First-principles data

Pd3In2 [P-3m1]; PBEsol+DMFT; calculated band-gap energy: 0.00 eV
MnRhAu [P4/nmm]; rMS-RPBEl (remark: doubtful: it includes the strain energy of another functional's geometry); enthalpy of formation: -0.16 eV/atom
BaPd2Ga [R-3m], biaxial ε∥ = -1.5%, (0001) plane; TASK; DOS within ~0.2 eV of EF: 0.419 states/eV per atom; ⟨vF⟩: 5.819 10⁵ m/s
CdP2 [Pna2_1], biaxial ε∥ = -1%, (100) plane; HSE; maximum first-shell bond length around cadmium: 2.608 Å; strain perpendicular to the (100) plane: 0.823 %
La4SnTe4 [C2/m]; PET-OMAD-S (machine-learned potential) (remark: without LO-TO splitting); ω_max(Γ): 139 cm-1
Zn6S5Te [C2]; PET-OMat-S+D3(BJ) (machine-learned potential); shear modulus (VRH average): 31.17 GPa; Young's modulus (Voigt–Reuss–Hill average): 81.38 GPa; νH: 0.305; speed of sound (longitudinal, polycrystalline): 4.952 km/s; shear sound speed (polycrystalline): 2.622 km/s; Debye temperature from elastic wave velocities: 317.5 K
C2Cl16Si6 [P-1], at 4.5 GPa; r2SCAN+D3(BJ) (remark: without LO-TO splitting); ω_max(Γ): 920 cm-1
BiSe2 [P-1], under 2 GPa; r2SCAN+D3(BJ); electron effective mass m*: 0.15 m_e